At the r2SCAN meta-GGA level, TiAl3-type Pd3In (I4/mmm) (+3.6% shear strain between [100] and [001]) shows a N(E) within ~0.2 eV of EF of 0.381 states/eV per atom, an average band velocity magnitude at EF of 6.818 10⁵ m/s, a total energy per atom referenced to zero strain of 5.232 meV atom⁻¹ and a σ_shear of 2.888 GPa.
At the DFT (PBEsol) level, Ru3GaGe2 (P6/mmm) (P6/mmm order with 30% unlike pairs) shows a formation energy from the elements of 0.02 eV/atom.
According to PBEsol+DMFT, VRhCoPt (Pmmm) has a computed E_gap of 0.00 eV.
According to DFT-LDA, YCo2Sb2 (I4/mmm) has a net magnetic moment μ of 0.26 μB per atom.